Formula  Symmetry  Case  Method  Remark  Surface energy [J m⁻²]
NbWMoSi6  Fmm2  (100) surface, 6.8 Å film  DFT-r2SCAN  doubtful: it includes the strain energy of another functional's geometry  2.25